Q: What does our DFT code (PBE-D3) give for HF/TFA (235 °C, 3000 Pa) (remark: the pressure is the additive's, beside 1,000 Pa of HF)?
A: The helper saddle energy (nitride) is -0.63 eV, the fraction of the nitride etch rate due to the additive is 0.86, the TS energy of the additive-assisted pathway on oxide is 0.03 eV and the log₁₀(selectivity for nitride) is 3.96.

Q: What does B3LYP-D3(BJ) give for HF + O=C(O)C(F)(F)C(F)(F)F (120 °C, 15000 Pa) (remark: the pressure is the additive's, beside 1,000 Pa of HF)?
A: The helper saddle energy (nitride) is -0.48 eV.

Task: estimate the PySCF (B3LYP, small basis) result for HF + O=C(O)C(F)Cl (230 °C, 5000 Pa) (remark: the pressure is the additive's, beside 1,000 Pa of HF).
Answer: helper saddle energy (nitride) -0.38 eV, fraction of the nitride etch rate due to the additive 0.67, TS energy of the additive-assisted pathway on oxide 0.04 eV and log₁₀(selectivity for nitride) 2.41